Computed values

crystal; case; functional; remark; result
amorphous In-Ga-Zn oxide (In:Ga:Zn = 10:1:1); "O atom (bonded to 3 In and 1 Zn; 3.07 Å from the defect) at an O vacancy holding one H (charge +1; as H on metal; the missing O was bonded to 1 In, 1 Ga and 1 Zn; nearest metals Ga at 1.8 Å, Zn at 2.0 Å, In at 2.2 Å, In at 3.3 Å and In at 3.7 Å)"; HSE06 on r2SCAN geometries; "such values missed their lab check; a learned potential made the glass; the structure isn't a minimum in HSE06; the sign means little, as η is near 1"; ¹⁷O NMR quadrupolar coupling parameter C_Q -1.54 MHz
•As≡Ga2Al dangling bond with an added F, near the Al2O3/GaAs(001) interface with As termination; 1.0 Å from interface 2 on the GaAs side, bottom As-terminated GaAs(001) surface in contact with Al2O3; HSE06; "one site in one model; the passivant doesn't stay bonded at the defect; the defect moves or rebonds away from this site; this method missed its lab check"; Fermi contact coupling of 75As at the atom carrying the most spin, charge state -1 89.4 MHz
missing O atom near the interface of a GeO2 film on Ge(110); 5.2 Å from interface 1 in a-GeO2, coordinated by 2 Ge; HISS; "one site in one model; shallow levels aren't counted"; defect charge stable across the Ge bandgap 0.00 e
Ga-P bond breaking by HF(aq) in GaP modeled as a Ga(OH)2(H2O)-PH2 cluster; no further explicit waters, etchant at 1 mol/L, a path on which the metal first binds the new group; ωB97M-V/SMD//B3LYP-D4; "this method missed its lab check; in ωB97M-V/SMD it lies below a neighboring minimum, so is no barrier from that side; includes the metal's uptake of water; the metal may hold too few waters"; free energy at 25 °C of the third activated complex (cleavage of the Ga-P bond) with the separated reactants taken as zero -32.6 kJ mol⁻¹